Simulation summary

Calculations on an O atom (bonded to 2 In and 2 Zn; 3.76 Å from the defect) at interstitial H (charge +1; as a hydroxyl; nearest metals In at 2.6 Å, In at 2.6 Å, In at 2.7 Å, In at 3.1 Å and In at 3.3 Å) in amorphous In-Ga-Zn-O (In:Ga:Zn = 3:1:2) with HSE06 on r²SCAN geometries (remark: such values missed their lab check; a learned potential made the glass) yield an oxygen-17 quadrupolar coupling C_Q of -3.22 MHz.
Calculations on an O atom (bonded to 3 In and 1 Zn; 3.67 Å from the defect) at an O vacancy (charge +2; the missing O was bonded to 1 In, 1 Ga and 1 Zn; nearest metals In at 2.4 Å, Zn at 2.5 Å, Ga at 3.0 Å, Ga at 3.4 Å and Zn at 3.8 Å) in a-InGaZnO₄ at a low density of 4.75 g/cm³ with HSE06 on r²SCAN geometries (remark: such values missed their lab check; a learned potential made the glass; includes a lasting rearrangement of the glass) yield an oxygen-17 quadrupolar coupling C_Q of 2.11 MHz.
With LAK on r²SCAN geometries, we obtain for an O atom (bonded to 1 In and 2 Ga; 2.89 Å from the defect) at interstitial H (charge -1; as H on metal; nearest metals Ga at 1.5 Å, Zn at 2.6 Å, Ga at 3.0 Å, Ga at 3.0 Å and Ga at 3.1 Å) in amorphous In-Ga-Zn-O (In:Ga:Zn = 1:3:2) (remark: such values missed their lab check; a learned potential made the glass; usually not the lowest form at this charge) an oxygen-17 quadrupolar coupling C_Q of 4.47 MHz.
Calculations on polar orthorhombic Hf₀.₅Zr₀.₅O₂ (space group Pca2_1) with 6.25% of the cations replaced by Ga and 6.25% by Ta (stress-free, one quasi-random Hf14Zr14Ga2Ta2O64 cell) with HSE06 on r²SCAN+rVV10 geometries (remark: not checked against measurements) yield a theoretical band gap E_g (counting any defect levels) of 5.4 eV.
With rev-vdW-DF2, we obtain for H₂(ads) on Mo(110) precovered with cyclopentadienyl (Cp) groups at 1.7 per nm² (1.75 nm² cell) a total net Bader charge summed over the adsorbate atoms of -0.22 e, a change in surface work function after adsorption of -0.05 eV and an upper end of the adsorbate's harmonic vibrational spectrum of 2191 cm⁻¹.
With B2GP-PLYP-D3(BJ)//ωB97X-D3(BJ), we obtain for the gas-phase dissociative ionization e⁻ + NiCl2 → NiCl + Cl⁺ + 2 e⁻ (remark: not checked against measurements; spin-contaminated; an electronic state is unsure) a minimum energy thermochemically required for the reaction at 0 K of 17.17 eV.
Calculations on an In atom (bonded to 5 O; 3.86 Å from the defect) at an O vacancy holding two H (charge +2; as one H on metal and a hydroxyl; the missing O was bonded to 3 In; nearest metals In at 1.8 Å, In at 2.5 Å, In at 2.7 Å, Zn at 3.3 Å and In at 3.5 Å) in amorphous In-Ga-Zn-O (In:Ga:Zn = 3:1:1) with LAK on r²SCAN geometries (remark: such values missed their lab check, which had only other elements; a learned potential made the glass; the sign means little, as η is near 1) yield a quadrupole coupling constant C_Q of ¹¹⁵In of 95 MHz.
Calculations on Hf(NMe2)4 adsorbed on bare Ni(111) (coverage 1.20 per nm², intact) with r²SCAN+rVV10 yield an E_def(surface) of 0.36 eV, an adsorbate contribution to the deformation energy of 2.64 eV, an interaction energy between the distorted adsorbate and distorted surface of -5.92 eV and a non-local van der Waals contribution to the adsorption energy of -1.39 eV.